Computed values

With r²SCAN molecular dynamics, we obtain for the recoil ejection of Hf from the surface of Br-substituted a-HfO2 that started with 6.7 OH per nm², with 3.3 Br per nm² replacing OH (Hf given momentum along the outward surface normal, 5 Hf-O and 2 Hf-Br bonds to the rest of the surface, Δz = 3.55 Å below the highest atom, 1.19 nm² cell, 0 K) (remark: not checked against measurements; may be off, as the trajectory didn't conserve energy well; it probably has to squeeze past another atom; a learned potential made the glass) a threshold recoil energy (at which the Hf leaves as HfBrO(OH)) of 21.4 eV.